Computed values

## gaseous Ga(MeCp)Me, name: methyl(methylcyclopentadienyl)gallium
ωB97M-V//ωB97X-D3(BJ) results
remark: not checked against measurements
IP_vert: 6.72 eV
adiabatic ionisation energy: 5.21 eV
vertical EA: 0.74 eV
adiabatic electron affinity (anion optimises to a rearranged structure): 1.63 eV
anion VDE (rearranged anion structure): 2.37 eV

## H2SO4-facilitated splitting of the Si–N linkage of Si(NH2)3-NHSiH3 (a molecular model of silicon nitride) by water in aqueous media, 3 additional explicit water molecules, 1 M preassociated etchant, associative pathway
LC-ωPBE-D3(BJ)/SMD//B3LYP-D4 results
remark: this method missed its lab check; probably overstates the barrier, as another protonated group would leave first; another path, with a much lower barrier, may be taken instead; ωB97M-V's Si-N barriers are far below those from measured etch rates
maximum Gibbs energy rise from the reactants or any minimum to a later transition state at 25 °C: 40.6 kJ/mol
log10 of the reaction rate per bond in 1/s from the Eyring equation at 25 °C with the preassociated etchant complex at 1 M: 5.7

## additional aluminum atom in an amorphous Si-rich SiN:H matrix with 13 atomic percent hydrogen, averaged over the lowest-energy site in each cell
DFT (r2SCAN) results
remark: not checked against measurements; the glass is a bond-switching model; a charge between them is left out, as it didn't stay on the guest; inside a band
trap level E_t − E_v (3+/+): -0.36 eV

## am-Ga2O3, Ga atom (neighbours O at 1.82, 1.83, 1.87 and 1.88 Å; nearest metal Ga at 2.99 Å; 4.13 Å from the defect) at an O vacancy holding one H (charge 0; as H on metal; the missing O was bonded to 3 Ga; nearest metals Ga at 1.2 Å, Ga at 1.8 Å, Ga at 2.5 Å, Ga at 3.1 Å and Ga at 3.2 Å)
LAK on r2SCAN geometries results
remark: a learned potential made the glass; this form is never the stable one in HSE06
s-orbital spin population in the atom's PAW sphere: 0.002 electrons
spin-up minus spin-down p occupancy of the atom's PAW sphere: 0.002 electrons
d-orbital spin population in the atom's PAW sphere: 0.001 electrons

## wurtzite ZnO doped with 66.7% Mg on the cation sites, -1% biaxially strained (0001) film, disorder represented by a single Mg32Zn16O48 SQS, concerted polarization flip through the flat-layered hexagonal structure
r2SCAN+rVV10 results
P_s = ΔP/2 along the c axis: 83.2 μC cm⁻²
average relative displacement of anions and cations on polarization reversal: 1.214 Å
average dynamical charge per anion along the switching path: -1.99 e

## one Cl atom filling a single Si vacancy in the top atomic layer of the Si-terminated (111) facet of NiSi2, Cl moves off-site on relaxation
RPBE on rescaled rev-vdW-DF2 geometries results
remark: the same calculation in rev-vdW-DF2 missed its lab check on pure metals; metastable, as the impurity lies lower away from the site
substitution energy of Cl for Si (Cl referenced to gas-phase HCl minus ½ H2, Si to solid Si): 0.63 eV
segregation energy relative to the equivalent site 4.6 Å below the surface (negative if this site is favored): -2.83 eV

## AlPd in P213, #198, r2SCAN-relaxed structure
r2SCAN + Boltzmann transport with a constant relaxation time results
remark: this method missed its lab check on Hall coefficients for a constant mean free path
normal Hall coefficient at 295 K (low field, negative for n-type conduction): 2.36 ×10⁻¹⁰ m³/C

## Al in Fm-3m, cleavage through a sheet of Ca on Al sites in the (111) plane, 3.63 Ca per nm² or 1 per 4 primitive cells of the plane, neutral cell, cut between atomic planes 2.30 Å apart
DFT (r2SCAN) results
remark: not checked against measurements
relaxed work of separation W_sep (both surfaces combined): 1.151 J m-2

## third transition state in the aqueous cleavage of the Si-N bond of SiF3-NHSiH3 (a cluster model of silicon nitride) by water (helped by F⁻), 3 further explicit waters, etchant at 1 mol/L, associative path; at this point: 2 H transfers
B3LYP-D4/C-PCM results
length of the Si–N bond to the leaving group: 1.886 Å
modulus of the imaginary frequency ω_i: 1089 cm-1

## insertion reaction SiH(CH3)3 + SiHCl → CH3Si(CH3)2SiH2Cl in the gas phase
ωB97X-D3(BJ) results
Hirshfeld charge on the less positive Si at the reaction site in the product: 0.22 e
Hirshfeld charge on the more positive Si at the reaction site in the product: 0.29 e

## B2Ta3 in P4/mbm, #127
r2SCAN + SOC results
remark: not checked against measurements
(ħω_p,a)²: 17.0 eV²
squared Drude plasma frequency (ħω_p)² along c: 29.0 eV²

## interstitial H in amorphous In-Ga-Zn oxide (In:Ga:Zn = 2:1:2), charge -1, as a hydroxyl whose O is bonded to Ga at 2.00 Å, In at 2.22 Å, In at 2.26 Å, with the next O 1.97 Å from H
DFT (r2SCAN) results
remark: a learned potential made the glass; this method's wavenumbers just missed their lab check
ω(O-H), harmonic stretch: 3422 cm-1
d_O-H: 0.983 Å
Bader charge on H: 0.60 e

## decomposition of surface-bound SiH(CH3)3 to surface-bound Si(CH3)3 and hydrogen adatom on Co(0001)
RPBE//rev-vdW-DF2 results
remark: the path may rise further; it probably has a faster way to split; only an estimate, as no saddle converged
E_TS − E(gas-phase reactant): 0.94 eV

## zinc-blende CdS, Sb incorporated on the S sublattice (Sb_S)
r2SCAN with HSE06 band edges results
remark: a further charge may be stable; a charge may not be stable; this method missed its lab check
most positive thermodynamically stable charge state: 5 e

## prereaction complex for the ligand exchange RhCl(CO)2(g) + AlH(CH3)2(g) → RhH(CO)2(g) + Al(CH3)2Cl(g), total electron spin 0
PW6B95-D3(BJ)//ωB97X-D3(BJ) results
remark: not checked against measurements
H − H(separated reactants) at 298 K: -169.0 kJ/mol

## AlN (wurtzite), Ca content 8.33% and Ti content 8.33% of cation sites, (0001) film, -1% biaxial strain, one Al40Ca4Ti4N48 SQS
DFT-LDA results
remark: not checked against measurements
lattice parameter a: 3.131 Å
c: 5.018 Å

## self-trapped holes (a peroxide at charge +2) in amorphous In-Zn oxide (In:Zn = 1:3), on atoms within a few Å of an O site at the top of the valence band, originally bonded to Zn at 1.98 Å, Zn at 1.98 Å, In at 2.07 Å, Zn at 2.14 Å
DFT (r2SCAN) results
remark: a learned potential made the glass; not checked against measurements, and a related check on crystals missed; a single hole may be bound too weakly; one site in one model; the holes would rather be in the valence band
U_eff: -0.01 eV

## wurtzite OZn in P63mc, #186, Cu–H defect pair (Cu_Zn–H_i), charge 0, Cs symmetry, local vibrational mode: the highest of 4, mainly a stretch of O-H
PBEsol at r2SCAN's lattice results
harmonic vibrational wavenumber: 3139 cm-1

## AsGa in F-43m, #216, bismuth on the arsenic sublattice at the Ga-core 90° Shockley partial dislocation, Burgers vector 1/6⟨112⟩, line along ⟨110⟩, glide plane (111), core structure: glide set, with the double-period reconstruction, one defect per 16.0 Å of line
dielectric-dependent r2SCAN hybrid on r2SCAN geometries results
remark: the same calculation in r2SCAN missed its lab check in Si
defect–dislocation binding energy for q = 0, positive for attraction: 0.60 eV

## surface reaction RhHCl2(ads) + H(ads) → RhCl2(ads) + H2(ads) on Al/Rh-terminated RhAl(110)
optB88-vdW//rev-vdW-DF2 results
remark: the same calculation in rev-vdW-DF2 missed its lab check
activation energy relative to the separately adsorbed reactants: 0.77 eV

## one W atom on a free-standing octahedral (1T) PtSe2 monolayer missing one Se atom from the upper face and a nearest Se atom from the lower face
r2SCAN+rVV10 results
remark: not checked against measurements; the atom falls into the opening, which then holds it; a hop in from further out wasn't calculated
E_b for penetration through the sheet, from the landing site: 0.00 eV

## amorphous Ta2O5 with 4.7 OH/nm², bis(ethylcyclopentadienyl)ruthenium adsorbed on a full inhibitor layer of (dimethylamino)trimethylsilane (bound by SiMe3(NMe2) + H* → SiC3H9* + C2H7N; 3.9 per nm²), 1.27 nm² slab cell, gas phase at 10 Pa
transition-state theory on r2SCAN+rVV10 results
remark: not checked against measurements; crowded by its periodic images; one patch of a glass that a learned potential made; the slab has a lower form; with estimated vibrations
log10(equilibrium coverage) of the molecularly adsorbed species at 250 °C, as a fraction of sites and with reactions neglected: -7.7

## GaNi in Pm-3m, #221, slip along [001] on the (110) plane
LDA on r2SCAN geometries results
remark: not checked against measurements
unstable stacking energy, atoms relaxed only perpendicular to the fault plane: 749 mJ/m²

## TeZn in F-43m, #216, interstitial Cr atom (Cr_i)
hybrid DFT (HSE06) results
remark: a lower state may be missing; a charge may not be stable; this method missed its lab check
most positive thermodynamically stable charge state: 2 e

## substitutional F on the O site in amorphous In-Ga-O (In:Ga = 1:2), in place of an O atom that had three Ga nearest neighbors at 1.88, 1.91 and 1.95 Å
HISS results
remark: a learned potential made the glass; not checked against measurements; one site in one model
trap depth E_c − E_t (+/−): -0.48 eV

## substitutional Sn on Al sites at the θ-CuAl2 (101)[010] symmetric tilt boundary, 1.08 solute atoms/nm²
LAK + Landauer transport results
remark: the same calculation in r2SCAN missed its lab check on pure metals' clean boundaries; a lower structure of the clean boundary exists; may not be converged
added area-specific resistance vs. the undoped boundary: 0.030 fΩ m²
area-specific resistance: 0.707 fΩ m²
mean electron reflection probability: 40.3 %
areal Landauer conductance: 0.5707 ×10¹⁵ S/m²

## gaseous Ir(PMe3), name: (trimethylphosphine)iridium
PBE0-D3(BJ)//ωB97X-D3(BJ) results
remark: not checked against measurements
IP_vert: 6.69 eV
adiabatic ionisation energy: 6.53 eV

## PtS2 bilayer with antiparallel layers shifting laterally from AbC AcB to AbC BaC stacking order, out-of-plane pressure of 2 GPa, stacking labeled bottom to top, anions in uppercase
rev-vdW-DF2 results
remark: not checked against measurements
lattice parameter fixed to that of the isolated monolayer: 3.547 Å
Δ(V_vac,top − V_vac,bottom): -274.0 mV
half the magnitude of the change in 2D out-of-plane polarization on switching: 1.213 pC/m
single-layer 2D elastic constant C11: 86.3 N/m
single-layer 2D elastic constant C12: 23.8 N/m

## amorphous SiO2 with an amorphous Al2O3 overlayer, Si atom (bonded to 4 O at 1.59 to 1.77 Å; 3.3 Å from the defect's centre; 2.0 Å into the amorphous SiO2 from the interface) at an O vacancy (charge +2; 1.2 Å into the amorphous Al2O3 from the interface) in a stack
HSE06 ΔSCF results
remark: atoms' shifts narrowly missed their lab check; one small model of the interface; includes a wider rearrangement of the stack; the frozen core made Si's shifts 12% too large in test molecules
silicon 2p binding energy minus its average over the interior of the amorphous SiO2 lacking the defect: 2.18 eV

## the aqueous conversion of [Ti(SO4)2(H2O)4] (pentagonal bipyramidal, singlet, ligand bound by 3 sulfuryl O) to [Ti(HSO4)2(OH)2(H2O)2] (octahedral, singlet, ligand bound by 2 sulfuryl O, protonated at sulfuryl O ×2), balanced by liquid water; ligand, in any protonation state: sulfate
ωB97M-V/SMD//B3LYP-D4 with no outer waters results
remark: not checked against measurements
standard Gibbs free energy change at 25 °C: -2.5 kJ/mol

## a-InGaZnO (In:Ga:Zn = 4:2:3), O atom (bonded to 1 In, 1 Ga and 1 Zn; 1.96 Å from the defect) at interstitial H (charge +1; as a hydroxyl; nearest metals Zn at 2.5 Å, In at 2.6 Å, In at 2.9 Å, In at 3.1 Å and Ga at 3.2 Å)
HSE06 on r2SCAN geometries results
remark: such values missed their lab check; a learned potential made the glass
nuclear quadrupole coupling constant C_Q of ¹⁷O: 4.15 MHz

## wurtzite InN in P63mc, #186, interstitial Si atom (Si_i), Si chemical potential of -2.71 eV relative to its elemental reference
r2SCAN with HSE06 band edges + a hydrogenic model with r2SCAN's band mass results
remark: an unsure finite-size correction; a lower state may be missing; not checked against measurements
E_f(q = +3, E_F = E_VBM): 0.83 eV
E_f(q = +2, E_F = E_VBM): 1.47 eV
E_f(q = +1, E_F = E_VBM): 2.12 eV
E_f(q = 0, E_F = E_VBM): 2.79 eV